Simulation summary

Within LAK on r²SCAN geometries, a Zn atom (bonded to 3 O and 1 H; to 4 O without the defect; 1.97 Å from the defect) at an O vacancy holding one H (charge -1; as H on metal; the missing O was bonded to 1 In, 1 Ga and 2 Zn; nearest metals Ga at 1.9 Å, In at 2.2 Å, Zn at 2.2 Å, Zn at 2.7 Å and Zn at 3.6 Å) in a-InGaZnO4 (cooling rate 270 K/ps) (remark: such values missed their lab check; a learned potential made the glass; it may ionize in a larger cell; metals trap two of the electrons, and in HSE06 such forms are almost never as stable as charge +1) is found to have a quadrupole coupling C_Q of ⁶⁷Zn of -34.7 MHz.